Computed values

| compound | symmetry | system | method | surface energy [J/m²] |
|---|---|---|---|---|
| orthorhombic AlSi2C2N | Cmc21 | (100) facet | r2SCAN | 2.34 |
| CaMgPCl | P63mc | (0001) surface | r2SCAN | 0.48 |
| tetragonal Sr8Sb5Br | I-4 | (110) facet | r2SCAN+rVV10 | 0.68 |
| orthorhombic lanthanum gadolinium oxide | Pnma | (100) facet | r2SCAN | 1.01 |